Computed values

Si(100)-(2×1), with one H on each dimer atom, band of the Si-B stretch of BH bonded to B and Si (mixed with the motion of the slab's own bonds; one mode per cell) at the reacting site after the step Si-H* + B2H6 → Si-B2H5* + H2, 1.2 nm² cell | DFT (PBEsol) (remark: the product may have lower forms) | harmonic frequency 587 1/cm
α-cristobalite SiO2(101) with 4.9 single silanols per nm², band of the bend of OH bonded to Hf and Si (one mode per cell) at the reacting site before the step O-HfCl3* + H2 → O-HfHCl2* + HCl (earlier: HfCl4 binds at O-H and loses Cl as HCl), 1.6 nm² cell | r2SCAN+rVV10 (remark: such values missed their lab check in r2SCAN+rVV10) | harmonic frequency 1136 1/cm | harmonic freq. (deuterated, H → D) 870 1/cm
β-Si$_{3}$N$_{4}$(0001) with surface densities of 6.0 nm⁻² for NH$_{2}$ and 6.0 nm⁻² for NH, band of the antisymmetric Si-N stretch of NH bonded to two Si (one mode per cell) at the reacting site before the step N-H* + Si(nPr)Cl3 → N-Si(nPr)Cl2* + HCl, in-plane cell area of 1.5 nm² | rev-vdW-DF2 (remark: such values missed their lab check in r2SCAN+rVV10; less sure, as it couples to atoms that were held) | harmonic frequency 926 1/cm
HfO2 (space group Pca21), Ti on Hf's site next to interstitial H, charge -2, C1 symmetry, local vibrational mode: the 2nd highest of 3 | DFT (r2SCAN) | harmonic vibrational frequency 1401 1/cm | harmonic wavenumber with deuterium substituted for the hydrogen atom of the defect 1006 1/cm
wurtzite ZnO (space group P63mc), Al on Zn's site next to Cu on Zn's site, charge +1, Cs symmetry, local vibrational mode: the 2nd highest of 7 | PBEsol at r2SCAN's lattice (remark: its lab check passed, but had no case like this) | harmonic vibrational frequency 665 1/cm
hydroxylated α-Al$_{2}$O$_{3}$(0001) surface with 15.3 bridging OH groups per nm², band of the O-H stretch of hydrogen-bonded OH bonded to two Al and Ru (one mode per cell) at the reacting site after the step Ru(chd)(CO)3 → Ru(chd)(CO)2* + CO (chd = 1,3-cyclohexadiene), in-plane cell area of 1.4 nm² | r2SCAN+rVV10 (remark: such values missed their lab check in r2SCAN+rVV10; the product may have lower forms) | harmonic frequency 3468 1/cm | harmonic freq. (deuterated, H → D) 2524 1/cm
GaN(10-10) (bare), band of the rock of CH3 bonded to N (the 3rd highest in wavenumber of 3 such; one mode per cell) at the reacting site after the step Hf(NMe2)4 → Hf(NMe2)3* + NMe2*, in-plane cell area of 1.0 nm² | rev-vdW-DF2 (remark: the product may have lower forms) | harmonic frequency 1042 1/cm
pristine Ru(0001) slab, band of the symmetric Ru-N stretch of N bonded to two C and two Ru (mixed with the motion of the slab's own bonds; one mode per cell) at the reacting site before the step NMe2* → MeN=CH2* + H* (earlier: NMe2 is adsorbed alone), in-plane cell area of 1.0 nm² | r2SCAN+rVV10 (remark: such values missed their lab check in r2SCAN+rVV10) | harmonic frequency 319 1/cm | harmonic freq. (deuterated, H → D) 295 1/cm
cubic CdTe, defect pair of phosphorus replacing tellurium and interstitial hydrogen, charge 0, C3v symmetry, local vibrational mode: the 2nd highest of 4, a bend or wag of H across its bond to P, 2-fold degenerate | DFT (r2SCAN) (remark: the structure may be metastable in r2SCAN) | harmonic vibrational frequency 499 1/cm | harmonic frequency calculated in the 64-atom host supercell with one k-point 499 1/cm | harmonic wavenumber with deuterium substituted for the hydrogen atom of the defect 373 1/cm
pristine Al(111) slab, band of the antisymmetric Mo-Cl stretch of Cl bonded to Al and Mo (mixed with the antisymmetric Al-Mo stretch of Mo bonded to four Al and four Cl; Al-Cl stretch of Cl bonded to Al and Mo; one mode per cell) at the reacting site after the step MoCl5 → MoCl4* + Cl*, in-plane cell area of 1.1 nm² | r2SCAN+rVV10 (remark: such values missed their lab check in r2SCAN+rVV10; the product may have lower forms) | harmonic frequency 324 1/cm
4H-SiC, defect pair of phosphorus replacing silicon and interstitial fluorine, 4H polytype, charge 0, Cs symmetry, local vibrational mode: the 2nd highest of 2 found about its light atoms, mostly of atoms other than the defect's P and F, in a phonon gap | HSE06 at r2SCAN's lattice (remark: its lab check passed, but had no case like this; further local modes may be missing) | harmonic vibrational frequency 683 1/cm
W(110), with half a layer of O in threefold hollows (2×1), band of the skeletal bend at N bonded to two C and two W (mixed with the rock of CH3 bonded to N; symmetric W-N stretch of N bonded to two C and two W; the higher in wavenumber of 2 such; one mode per cell) at the reacting site after the step SiMe3(NMe2) → SiMe3* + NMe2*, 1.1 nm² cell | r2SCAN+rVV10 (remark: such values missed their lab check in r2SCAN+rVV10; the product may have lower forms) | harmonic frequency 540 1/cm | harmonic freq. (deuterated, H → D) 461 1/cm
pristine Mo(110) slab, band of the symmetric Mo-Si stretch of SiH bonded to three Mo (2 modes per cell) at the reacting site after the step Si2H6 → SiH3* + SiH3*, in-plane cell area of 1.1 nm² | r2SCAN+rVV10 (remark: such values missed their lab check in r2SCAN+rVV10; the product may have lower forms) | intensity-weighted average harmonic wavenumber 380 1/cm | harmonic freq. (deuterated, H → D) 372 1/cm
amorphous InGaZnO4 with 6.9 OH per nm², band of the antisymmetric C-H stretch of CH3 bonded to Si (6 modes per cell) at the reacting site after the step O-H* + SiMe3(NMe2) → O-SiMe3* + HNMe2, 1.2 nm² cell | rev-vdW-DF2 (remark: such values missed their lab check in r2SCAN+rVV10; one small patch, and a learned potential made the glass; the product may have lower forms) | intensity-weighted average harmonic wavenumber 3004 1/cm